Calculated properties

formula & space group & system & theory & result \\
\hline
Cs$_{2}$SiF$_{6}$ (cesium silicofluoride) & Fm$\bar{3}$m & (110) slab, film 12.5 angstroms in thickness & HSE06@PBE & calculated smallest direct gap 8.474 eV \\
Zn$_{2}$SSe & P3m1 & - & r2SCAN+D3(BJ) & formation energy -0.9 eV/atom \\